DFT results

- tetragonal YZnNiGe2(1 0 0) surface in I-4m2, #119, 8.0 Å slab: r2SCAN meta-GGA density of states within about 0.2 eV of the Fermi energy 0.486 states/eV per atom
- rhombohedral Ti2In2N in R-3m, #166: r2SCAN meta-GGA density of states within about 0.2 eV of the Fermi energy 0.534 states/eV per atom
- Pt2Ag3, (110) surface slab, film thickness ~9 Å, {210}-oriented with respect to the parent cubic axes: N12 density of states within about 0.2 eV of the Fermi energy 0.572 states/eV per atom
- trigonal La3BiSe2 in P-3m1, #164: SCAN+rVV10 density of states within about 0.2 eV of the Fermi energy 0.465 states/eV per atom
- tetragonal Nb4WMo5(1 1 0) surface in P4/mmm, #123, 4.5 Å slab: r2SCAN meta-GGA (remark: doubtful) density of states within about 0.2 eV of the Fermi energy 1.409 states/eV per atom
- TiPd2Sn, (110) surface slab, thickness ~9 Å, Pt replacing the outermost Pd atoms: r2SCAN meta-GGA density of states within about 0.2 eV of the Fermi energy 0.680 states/eV per atom
- RuZn2Si, (10-10) film, about 10 Å thick (on the ordered crystal's own axes), with Rh for the outermost Ru: BEEF-vdW (remark: doubtful) density of states within about 0.2 eV of the Fermi energy 0.326 states/eV per atom
- trigonal cobalt aluminide (CoAl) in P3m1, #156: GGA-PBEsol density of states within about 0.2 eV of the Fermi energy 0.910 states/eV per atom, spin polarisation near the Fermi level -39.38 %, largest atomic spin magnetic moment 1.342 Bohr magnetons
- tetragonal Sr2Pd in I4/mcm, #140: GGA-PBEsol density of states within about 0.2 eV of the Fermi energy 0.520 states/eV per atom, VRH shear modulus G 14.16 GPa, VRH Young's modulus 36.76 GPa, stiffness matrix element C11 61.74 GPa, stiffness matrix element C12 19.74 GPa, stiffness matrix element C13 18.85 GPa
- tetragonal Ti5Zn4Al in P4/mmm, #123: HISS density of states within about 0.2 eV of the Fermi energy 0.349 states/eV per atom, spin polarisation near the Fermi level 17.98 %
- orthorhombic NbPd2(0 1 0) surface in Immm, #71, 11.7 Å slab: DFT-LDA density of states within about 0.2 eV of the Fermi energy 0.901 states/eV per atom
- tetragonal Ba3Ca(1 1 0) surface in P4/mmm, #123, 10.1 Å slab: r2SCAN meta-GGA density of states within about 0.2 eV of the Fermi energy 1.493 states/eV per atom
- orthorhombic bismuth ferrite(0 0 1) surface, 5.4 Å slab: DFT-LDA (remark: not the ground state) density of states within about 0.2 eV of the Fermi energy 0.502 states/eV per atom, spin polarisation near the Fermi level -77.47 %, largest atomic spin magnetic moment 3.157 Bohr magnetons
- orthorhombic Ti3Nb in Amm2, #38: HSE06 hybrid DFT density of states within about 0.2 eV of the Fermi energy 1.041 states/eV per atom, ⟨v_F⟩ 3.802 10⁵ m/s
- tetragonal Sn2HgS3(0 0 1) surface in I4/mmm, #139, 17.7 Å slab: HSE06 hybrid DFT density of states within about 0.2 eV of the Fermi energy 0.075 states/eV per atom
- monoclinic Au4AgSn(0 1 0) surface in C2/m, #12, 13.2 Å slab: r2SCAN+SOC (remark: doubtful) density of states within about 0.2 eV of the Fermi energy 0.242 states/eV per atom